First-principles data

formula  case  functional  remark  EB^F(Ta 4f, solid) − EB^V(Ta 4f, TaF₅ gas) [eV]
monoclinic HfO2(001) between TaN(001) electrodes  mean line of the regular Ta atoms inside the electrode in a stack  PBEsol ΔSCF on r²SCAN geometries  one small model of the interface; the stack has a lower, rebuilt form  -11.50